First-principles data

| crystal | symmetry | system | method | result | measured |
|---|---|---|---|---|---|
| Co-Be compound Co2Be | Fd-3m, no. 227 | - | DFT-r2SCAN | density 7.37 g cm⁻³; energy above the convex hull of competing phases 102 meV/atom; E_coh 4.43 eV per atom; DOS at the Fermi level 0.63 per eV per atom | - |
| MnSO3·H2O | C2, no. 5 | - | r²SCAN+U | density 2.77 g cm⁻³; energy above the convex hull of competing phases 76 meV/atom | - |
| magnesium indium bromide (MgInBr3) | Pnma, no. 62 | - | DFT-PBE | density 4.04 g cm⁻³; energy above the convex hull of competing phases 10 meV/atom; E_coh 2.76 eV per atom | - |
| lithium gallium germanide (LiGaGe2) | C2221, no. 20 | - | DFT-r2SCAN | density 4.69 g cm⁻³; energy above the convex hull of competing phases 55 meV/atom; E_coh 3.23 eV per atom | - |
| mercury gold iodide (HgAu2I4) | I41/a, no. 88 | - | DFT-PBE | density 2.44 g cm⁻³; energy above the convex hull of competing phases 17 meV/atom; E_coh 1.80 eV per atom | - |
| B2O3 | C2, no. 5 | - | DFT-r2SCAN | density 0.98 g cm⁻³; energy above the convex hull of competing phases 38 meV/atom; E_coh 6.69 eV per atom | B2O3 (amorphous, vitreous): density = 1.844 g/cm³ (298 K); B2O3 (phase not stated): cohesive energy = 754.43 kcal/mol (single crystal, atomization enthalpy at 298.15 K) |
| Li2CN2 | I4/mmm, no. 139 | - | r²SCAN+rVV10 | density 1.56 g cm⁻³; energy above the convex hull of competing phases -354 meV/atom; E_coh 4.89 eV per atom | density = 1.51 g/cm³ (tetragonal) |
| Mg-Mn-Co-Ni compound MgMn4CoNi4 | P4/m, no. 83 | - | DFT-r2SCAN | density 7.17 g cm⁻³; E_coh 4.05 eV per atom; DOS at the Fermi level 0.17 per eV per atom | - |
| Hf7Ge3O20 | C2 | - | DFT-r2SCAN | density 9.14 g cm⁻³; energy above the convex hull of competing phases 32 meV/atom | - |
| titanium niobium aluminum boride (TiNbAlB6) | P-6m2, no. 187 | NSP calculation | DFT-r2SCAN | density 4.95 g cm⁻³; E_coh 6.39 eV per atom; DOS at the Fermi level 0.17 per eV per atom | - |
| SBr2 | Fdd2, no. 43 | - | r²SCAN+rVV10 | density 3.37 g cm⁻³; E_coh 1.92 eV per atom | - |
| copper titanium sulfide (Cu4TiS4) | R3m, no. 160 | - | DFT-PBE | density 4.31 g cm⁻³; energy above the convex hull of competing phases -54 meV/atom; E_coh 4.13 eV per atom | - |